Calculated properties

When an O atom (neighbours Ga at 1.85 Å (which has 4 O), Ga at 1.89 Å (5 O), Ga at 2.04 Å (5 O); 2.37 Å from the defect) at an O vacancy (charge +2; the missing O was bonded to 3 Ga; nearest metals Ga at 2.1 Å, Ga at 2.1 Å, Ga at 2.3 Å, Ga at 2.7 Å and Ga at 3.1 Å) in amorphous Ga2O3 is calculated with LAK ΔSCF on r²SCAN geometries (remark: not checked against measurements; a learned potential made the glass; without the cell's charged background, about 0.2 eV higher per unit of positive charge), the XPS chemical shift ΔE<sub>b</sub> of the O 1s level relative to its mean in the defect-free film is 0.23 eV.
We ran rev-vdW-DF2 on Al(CH3CH(CH2)CH3)Cl2 adsorbed on Al/Ni-terminated NiAl(110) (remark: this method missed its lab check on binding energies) and found that its ΔG of adsorption at 200 °C and a pressure of 10 Pa, harmonic adsorbate model is -0.39 eV, its ΔG of adsorption at 300 °C and a pressure of 10 Pa, harmonic adsorbate model is -0.11 eV and its ΔG of adsorption at 400 °C and a pressure of 10 Pa, harmonic adsorbate model is 0.17 eV.